Computed values

[WC] Rh2Pd3 (space group R-3m, No. 166): density of states within about 0.2 eV of the Fermi level = 1.759 states/eV per atom
[GGA-PBEsol] LaPdZn2Si (space group Imm2, No. 44): density of states within about 0.2 eV of the Fermi level = 0.519 states/eV per atom
[GFN1-xTB (tight binding)] TiPt2S2Se4 (space group P3m1), at 1 GPa (remark: doubtful: it relaxed to a cell whose proportions differ from the given one's by over 8%): density of states within about 0.2 eV of the Fermi level = 1.181 states/eV per atom
[mBEEF] SrCoZn3 (space group Pm-3m, No. 221), pressurized to 15 GPa: density of states within about 0.2 eV of the Fermi level = 0.386 states/eV per atom